{"compound": "O vacancy close to the interface of a HfO2/SiO2 gate stack on Si0.75Ge0.25(001) biaxially strained to match Si", "system": "d = 1.3 Å from interface 1 (upper Si0.75Ge0.25(001)/a-SiO2 interface) into amorphous SiO2, coordinated by 2 Si", "method": "DFT (r2SCAN)", "remark": "one site in one model; one charge is only metastable; not converged with the cell's size; the same calculation in HSE06 missed its lab check", "thermodynamic charge-state transition energy (+2/+1) from the valence band top of Si0.75Ge0.25 [eV]": -0.09, "thermodynamic charge-state transition energy (+2/0) from the valence band top of Si0.75Ge0.25 [eV]": -0.75, "thermodynamic charge-state transition energy (+1/0) from the valence band top of Si0.75Ge0.25 [eV]": -1.42}
{"compound": "SiO2 on Si0.75Ge0.25(001) coherently strained to Si", "system": "Si dangling bond (backed by two Si and one Ge, a model of the Pb1 centre) with added S near the interface, 1.0 angstroms inside the Si0.75Ge0.25 from interface 1", "method": "HISS", "remark": "one site in one model; a lower structure may be missing; the passivant also bonds to other atoms; its rebonding leaves an atom further out short of a bond; its depth differs with its charge; the same calculation in HSE06 missed its lab check", "thermodynamic charge-state transition energy (+1/0) from the valence band top of Si0.75Ge0.25 [eV]": 0.11, "thermodynamic charge-state transition energy (0/-1) from the valence band top of Si0.75Ge0.25 [eV]": 1.10}